DFT results

r2SCAN+U predicts that triclinic Mn8O13F3 in No. 1 has a resistivity times mean free path along worst axis of 484 ×10⁻¹⁶ Ω m² and a spin polarisation of current of 100 %.
DFT-r2SCAN predicts that orthorhombic Sr2Rh in No. 62 has an electrons per atom (filled shells, Rh 4d) of 9.1 and a band centre from the Fermi level (filled shells, Rh 4d) of -1.36 eV.
DFT-r2SCAN gives orthorhombic Pd2CuSn in No. 51 a permittivity at 633 nm (ε1) of -9.6 and a permittivity at 633 nm (ε2) of 21.
r2SCAN+U predicts that monoclinic Cr2MoF8 in No. 12 has a volume of 12.7 Å³/atom.
DFT-r2SCAN predicts that orthorhombic Ba2Ga3Sn in No. 25 has a wavelength (dip in reflectance) of 520 nm and a reflectance (dip in reflectance) of 36 %.
DFT-HSE06 predicts that monoclinic AgCrO4 in No. 14 has a calculated least direct gap of 1.70 eV.
DFT-HSE06 predicts that K2PbNpCl8 in P2/m has a calculated least direct gap of 2.10 eV.
DFT-HSE06 gives monoclinic Na2Ag2CdBr6 in No. 12 a calculated band gap of 3.20 eV.